## self-diffusion of Cu along the fcc Cu Σ9[1-10](114) STGB
r2SCAN results
remark: this method missed its lab check
Cu vacancy formation energy: 0.88 eV
formation energy of the Cu self-interstitial atom (SIA): 1.74 eV